* a single Pb adatom on Rh(111): PBEsol shortest adatom–Rh bond length at the global-minimum site 2.73 Å, perpendicular height over the clean surface's highest atom, in the most favorable site 2.26 Å, net Bader charge at the lowest-energy adsorption site 0.52 e, absolute Hirshfeld spin moment of the adatom at its most stable site 0.00 μB, hcp-hollow energy minus fcc-hollow energy 0.002 eV